According to r²SCAN+rVV10, GaBiTeO$_6$ (0001) in P$\bar{3}$1c (remark: may be polar) has a surface energy of 2.36 J/m². At the r²SCAN+rVV10 level, ordered Mg$_{0.4}$Hg$_{0.2}$Zn$_{0.4}$Se in C2 shows a binding energy of a hydrogen-like donor of 25.2 meV, an orbital radius of a hydrogen-like donor of 29.5 Å and a static permittivity that screens a point charge of 9.7. At the r2SCAN level, NiTa$_4$B (210) in P4/mcc (spin polarisation off) shows a surface energy of 3.05 J/m². According to r2SCAN, SnHgCuAgTe$_4$ in I$\bar{4}$ has a volume of 32.1 Å³ per atom. At the r²SCAN+rVV10, harmonic level, Cu$_{15}$Te$_8$ in P3m1 (element: Cu) shows a root-mean-square displacement of Cu along one axis at 298 K by r2SCAN of 0.131 Å. According to HSE06, Ca20Ge9Si3O44 in P1 has a formation energy of -2.71 eV per atom. According to HSE06, a neutral Se vacancy in ordered Mg$_{0.2}$Cd$_{0.8}$Se in I$\bar{4}$ (Se-rich regime) has a formation energy of 3.09 eV. At the r2SCAN level, AuSc$_4$S$_2$ in Cmcm shows a formation energy of -1.51 eV per atom. According to r2SCAN, Fe4Ir in R-3m has a largest atomic moment of 2.97 μB, a magnetisation of 2.27 T, a size of the spin polarisation at Fermi level of 20 % and a lead of parallel spins over the best other order of 119 meV per magnetic atom. At the an optimally tuned hybrid (PBE-based) level, SrBi2O6 in P-31m shows a tuned share of exact exchange at short range of 19.9 % and a spread of the Wannier function that it's tuned on of 3.09 Å². According to r2SCAN, a (104)-oriented DyGe2Pt2 surface in I4/mmm, tetragonal (remark: perhaps lowered by a distortion) has a surface energy of 0.87 J/m². At the the study of a defect (r²SCAN, against HSE06's band edges) level, interstitial Cl in Cd2OTe in I-42d shows a defect's formation energy in mid-gap, under the growth that favours it of 0.90 eV and an interstitial's formation energy in mid-gap, from its element of -0.81 eV.